According to PET-OMat-S (machine-learned potential), the neutral Zr vacancy (site 1 of 4) in Zr7CrN8 in R-3m, #166 (supercell size: 48 atoms, reference: pure elements) has an E_form of 3.0 eV.

According to DFT-r2SCAN, the neutral Zn vacancy in Zn2PBr in I-42d, #122 (supercell size: 32 atoms, reference: pure elements) has an E_form of 1.7 eV.

According to DFT-r2SCAN, a neutral Te vacancy in Pb3SnSe3Te in Amm2 (32-atom cell, from the pure elements) has an E_form of 2.3 eV.

According to DFT-PBEsol, a neutral Y interstitial in Y6Bi2Sb3Te in C2/m (36-atom cell, from the pure elements) has an E_form of 3.9 eV.

At the DFT (LDA) level, a neutral O interstitial defect in Cs2CaSe2 in C2/c, #15 (supercell size: 30 atoms, reference: pure elements) (remark: doubtful: it includes the strain energy of another functional's geometry) shows an E_form of -1.6 eV.

According to r2SCAN+D3(BJ), neutral antisite Ta on the Sn sublattice in TaSn2Pt2Se10 in P-3m1, #164 (supercell size: 45 atoms, reference: pure elements) has an E_form of -1.2 eV.

At the DFT-PBEsol level, a neutral C interstitial defect in TiFe3Al2 in P4/mmm, #123 (supercell size: 24 atoms, reference: pure elements) shows an E_form of 1.3 eV.

At the MACE-MPA-0+D3(BJ) (machine-learned potential) level, neutral antisite Ca on the Ru sublattice in CaRu2O6 in P-31m, #162 (supercell size: 27 atoms, reference: pure elements) shows an E_form of -3.3 eV.

At the DFT-PBEsol level, the neutral Sr vacancy (site 1 of 2) in Sr3ScTi2O9 in P-3m1, #164 (supercell size: 30 atoms, reference: pure elements) shows an E_form of 9.2 eV.

According to DFT-PBEsol, a neutral Cd vacancy (site 1 of 3) in Cd5S3Se2 in C2 (30-atom cell, from the pure elements) has an E_form of 3.4 eV.

According to DFT-PBEsol, a neutral native Y interstitial in Chevrel-phase YMo6Se8 (supercell size: 30 atoms, reference: pure elements) has an E_form of -0.4 eV.

According to DFT-PBEsol, the neutral Ba vacancy in BaAuAl2Ge in I4mm, #107 (supercell size: 25 atoms, reference: pure elements) has an E_form of 3.4 eV.

At the optB88-vdW level, the neutral In vacancy (site 4 of 5) in In5Al3Sb8 in Pm, #6 (supercell size: 32 atoms, reference: pure elements) (remark: doubtful: it includes the strain energy of another functional's geometry) shows an E_form of 1.8 eV.

At the r2SCAN+D3(BJ) level, neutral antisite Ge on the Mo sublattice (next to 2 V) in VMo5Ge2 in P-4m2, #115 (supercell size: 32 atoms, reference: pure elements) shows an E_form of 2.0 eV.

At the DFT-HSE06 level, neutral antisite Sn on the Pb sublattice (site 2 of 4) in Pb2SnS2Te in P3m1, #156 (supercell size: 36 atoms, reference: pure elements) (remark: doubtful: the cells may differ in a second way, such as a distortion that only some of them made, so their differences needn't come from the stated change) shows an E_form of 0.3 eV.

According to DFT-PBEsol, neutral antisite Sc on the Pd sublattice in Sc4RhPt2Pd in R-3m, #166 (supercell size: 32 atoms, reference: pure elements) has an E_form of 2.3 eV.